- sodium nickel oxide (Na4NiO4) (P-1, triclinic): r²SCAN+U signed distance to the hull of all other phases (positive above) 36 meV/atom
- SrFe2Se4O12(112) slab (P2/m, monoclinic): r²SCAN+U VBM depth below vacuum 7.26 eV
- LaMnGaO5 (Pbam), (201) surface: r²SCAN+U VBM depth below vacuum 5.50 eV
- HoMn2Ge2 (I4/mmm): r2SCAN (remark: 4f moments left out) magnetic moment per atom 0.00 Bohr magnetons per atom
- bismuth tungsten oxide (Bi17W3O33) (P1, triclinic): r²SCAN+U (remark: the magnetic order is undecided) magnetic moment per atom 0.02 Bohr magnetons per atom
- Cd2SiO4 (R-3, rhombohedral), gap: HSE06, wavelength: 589, thickness: 500: r²SCAN with independent particles and HSE06's gap, at long wavelengths static refractive index in the independent-particle approximation 1.77, Δn(ω→0) in the IPA 0.012; vs expt.: Cd2SiO4 (Fddd): size of the birefringence = 0.014 (at 589 nm)
- chalcopyrite AlAgTe2: r²SCAN+rVV10 mean linear thermal expansion coefficient at 300 K within the full quasi-harmonic approximation (r2SCAN) 7.0 ppm/K, fraction of the positive contribution to thermal expansion canceled by modes with negative Grüneisen parameters at 300 K (r2SCAN) 30 %, lowest linear thermal expansion coefficient in any direction at 300 K (r2SCAN) -1.9 ppm/K, highest linear thermal expansivity over all directions at 300 K from r2SCAN 10.9 ppm/K
- V-Mn-Ga compound VMnGa5 (Cmmm, orthorhombic): PBEsol average linear CTE at 300 K from full quasi-harmonic PBEsol calculations 14.6 ppm/K, PBEsol share of the thermal expansion from γ > 0 modes offset by γ < 0 modes at 300 K 0.00 %